The reaction Ga-O-H* + InMe3 → Ga-O-InMe2* + CH4 (next cycle's ligand exchange; following O-H* + GaMe3 → O-GaMe2* + CH4 and then O-GaMe2* + H2O → O-GaMe(OH)* + CH4 and then O-GaMe(OH)* + H2O → O-Ga(OH)2* + CH4; the grafted Ga is bonded to one O and one OH of the surface) on α-cristobalite SiO2(101) surface with 4.9 single silanol groups/nm² (periodic cell with a 1.63 nm² cross section) was studied in r2SCAN+rVV10 (remark: the reference surface relaxed to a lower form; the starting fragment isn't quite the equation's), where its In–O interatomic distance for the new bond in the product structure equals 2.26 Å.